Computed values

We ran DFT (PBEsol) on monoclinic MgMnCu$_{4}$Si$_{2}$S$_{8}$ (No. 6) (remark: doubtful) and found that its hole effective mass m$_{h}$* harmonically averaged over directions is 0.685 m₀. We ran DFT (PBEsol) on MgHgO2 (C2/c) and found that its hole effective mass m$_{h}$* harmonically averaged over directions is 1.043 m₀, its shear modulus (VRH average) is 40.85 GPa, its Young's modulus (Voigt–Reuss–Hill average) is 107.8 GPa, its Voigt-Reuss-Hill Poisson ratio ν$_{VRH}$ is 0.319, its longitudinal wave speed c$_{L}$ in a polycrystal is 4.329 km/s and its polycrystalline transverse sound velocity is 2.230 km/s.